r2SCAN+D3(BJ) run on Ga₃In₂N₂As₃ (Imm2, No. 44), +0.5% uniaxial strain along [100] finished: energy relative to the unstrained cell = 0.176 meV/atom, uniaxial stress, positive in tension = 0.624 GPa
GGA-PBE run on ZrRb₄Se₄ (P4̄3m, No. 215) (remark: doubtful: it includes the strain energy of another functional's geometry) finished: energy of formation = -1.23 eV/atom
GGA-PBE run on Sc₃BN₄ (Pm, No. 6) finished: mean electron mass = 0.91 m_e
rev-vdW-DF2 run on SrPbTi2O6 (I4mm) finished: calculated band gap = 1.98 eV; vs experiment: Pb0.5Sr0.5TiO3 (alloy): optical gap = 3.55 eV (film)
MACE-MPA-0+D3(BJ) (machine-learned potential) run on ordered Sb₂S₁.₅Se₁.₅ (Pmc2₁, No. 26), +1.2% uniaxial strain along [001] finished: volume = 25.7 Å³/atom
GGA-PBEsol run on LiNbCl6 (R-3) finished: mean electron mass = 1.45 m_e
GGA-PBEsol run on cubic SnK₂Br₆ (Fm3̄m, No. 225) finished: calculated band gap = 1.04 eV
GGA-PBEsol run on CoRhRuTa (Pmmm, No. 47), +3% uniaxial strain along [010], other dimensions held finished: mean distance to the nearest neighbour = 2.669 Å, shortest distance from Ta to its first shell of neighbours = 2.669 Å, longest distance from Ta to its first shell of neighbours = 2.721 Å